scalar-relativistic MP2 gives a neutral Cl atom interacting with a neutral Mo atom in vacuum (lowest-energy spin-unrestricted solution found) (remark: unlike r2SCAN's) a net number of unpaired spins (0.4 Å apart) of 1, a net number of unpaired spins (0.45 Å apart) of 1, a net number of unpaired spins (0.9 Å apart) of 1, a net number of unpaired spins (1.4 Å apart) of 1 and a net number of unpaired spins (1.5 Å apart) of 3.
scalar-relativistic MP2 gives a neutral In atom interacting with a neutral Ba atom in vacuum (lowest-energy spin-unrestricted solution found) (remark: unlike r2SCAN's) a net number of unpaired spins (0.6 Å apart) of 3 and a net number of unpaired spins (0.9 Å apart) of 3.
scalar-relativistic CCSD(T) predicts that an isolated pair of neutral B and Mo atoms (lowest electronic state found, spin-unrestricted) (remark: unlike r2SCAN's) has a net number of unpaired spins (0.9 Å apart) of 1, a net number of unpaired spins (1.2 Å apart) of 1 and a net number of unpaired spins (1.6 Å apart) of 1.
scalar-relativistic r2SCAN gives a neutral O atom interacting with a neutral Ir atom in vacuum (lowest-energy spin-unrestricted solution found) a net number of unpaired spins (0.5 Å apart) of 3, a net number of unpaired spins (0.6 Å apart) of 3, a net number of unpaired spins (0.7 Å apart) of 1, a net number of unpaired spins (0.8 Å apart) of 1, a net number of unpaired spins (0.9 Å apart) of 1 and a net number of unpaired spins (1 Å apart) of 1.
scalar-relativistic r2SCAN gives a neutral B atom interacting with a neutral Au atom in vacuum (lowest-energy spin-unrestricted solution found) a net number of unpaired spins (1.1 Å apart) of 0.00, a net number of unpaired spins (1.2 Å apart) of 0.00, a net number of unpaired spins (1.3 Å apart) of 0.00, a net number of unpaired spins (1.4 Å apart) of 0.00, a net number of unpaired spins (1.5 Å apart) of 0.00 and a net number of unpaired spins (1.6 Å apart) of 0.00.
scalar-relativistic r2SCAN gives a neutral Rh atom interacting with a neutral In atom in vacuum (lowest-energy spin-unrestricted solution found) a net number of unpaired spins (0.4 Å apart) of 4, a net number of unpaired spins (0.45 Å apart) of 4, a net number of unpaired spins (0.5 Å apart) of 6, a net number of unpaired spins (0.6 Å apart) of 0.00, a net number of unpaired spins (0.7 Å apart) of 0.00 and a net number of unpaired spins (0.8 Å apart) of 0.00.
scalar-relativistic r2SCAN predicts that a neutral N atom interacting with a neutral Os atom in vacuum (lowest-energy spin-unrestricted solution found) has a net number of unpaired spins (0.5 Å apart) of 1, a net number of unpaired spins (0.6 Å apart) of 1, a net number of unpaired spins (0.7 Å apart) of 1, a net number of unpaired spins (0.8 Å apart) of 1, a net number of unpaired spins (0.9 Å apart) of 1 and a net number of unpaired spins (1 Å apart) of 1.
scalar-relativistic PBE0 gives a neutral As atom interacting with a neutral In atom in vacuum (lowest-energy spin-unrestricted solution found) (remark: unlike r2SCAN's) a net number of unpaired spins (0.4 Å apart) of 2 and a net number of unpaired spins (2 Å apart) of 0.00.